DFT results

crystal & symmetry & method & remark & E_f [eV per atom] \\
\hline
CaHe2SnF6 & Fm-3m & PET-MAD-S 1.6 (machine-learned potential) & - & -2.62 \\
CdAu2SiTe4 & I-42m & DFT-HSE06 & - & -0.20 \\
Rb3InP2 & Ibam & optB86b-vdW & doubtful: it includes the strain energy of another functional's geometry & -0.41 \\
AlZnAsO & Pca2_1 & DFT (LDA) & - & -1.09 \\
GaBa3O5 & I4/mcm & DFT-PBEsol & - & -2.36 \\
NaCsS & P4/nmm & DFT-PBEsol & - & -1.10 \\
Sn6SiC & P3m1 & DFT-r2SCAN & - & 0.50 \\
ZrHf3Ge4Sb4 & I4mm & r2SCAN+SOC & - & -0.55 \\
WSeCl4 & P-1 & rVV10 & - & -0.94 \\
BiNa2Cs & Pmmn & TPSS & doubtful: it includes the strain energy of another functional's geometry & -0.40 \\
Sn5S2Se3 & I4/mmm & DFT-r2SCAN & - & -0.40 \\
TaZr3Y4As4 & C2/m & LAK & doubtful: it includes the strain energy of another functional's geometry & -0.94 \\
Sr4Te3 & R-3m & r2SCAN+rVV10 & - & -1.70 \\
Mg4BaGe3 & P4/mmm & DFT-HSE06 & doubtful: it includes the strain energy of another functional's geometry & -0.46 \\
HgAg2GeTe4 & I-42m & PET-OMat-S (machine-learned potential) & - & -0.12 \\
AgAlSe2 & P-4m2 & SG4 & - & -0.49 \\
MnCu2GeS2Te2 & Fmm2 & DFT-PBEsol & - & -0.18 \\
LaNi4Zn2 & I4/mmm & r2SCAN+rVV10 & - & -0.21 \\
Fe5W3 & P4/mmm & DFT-r2SCAN & - & 0.15 \\
In2SbS & P4/mmm & DFT-HSE06 & - & -0.25 \\
VWSiGe3 & Amm2 & DFT-HSE06 & doubtful: it includes the strain energy of another functional's geometry & -0.12 \\
Zn2BeMgS4 & R3m & DFT (LDA) & - & -1.07 \\
TiZr2TaN4 & Pmm2 & MS2 & - & -1.61 \\
In2Tl2Rb3CsTe4 & Pm & DFT-r2SCAN & - & -0.75 \\
PtAgC4N4 & Cmcm & r2SCAN+D3(BJ) & - & 0.46 \\
Al6Cu2NiCoIr2 & I4mm & DFT-r2SCAN & - & -0.63 \\
Pd2PtTi & P4/mmm & vdW-DF2 & - & -0.66 \\
Ag2CaS2 & P-3m1 & WC & - & -0.97 \\
LuAlCO & P63mc & DFT (LDA) & doubtful: it includes the strain energy of another functional's geometry & -1.84 \\
NaHBrI & Pm & rSCAN & doubtful: it includes the strain energy of another functional's geometry & -0.94 \\
MgTl2SiTe4 & I-42m & SCAN+rVV10 & - & -0.40 \\
Sn2AuAg7Sb2 & Fmm2 & DFT-PBEsol & - & -0.01 \\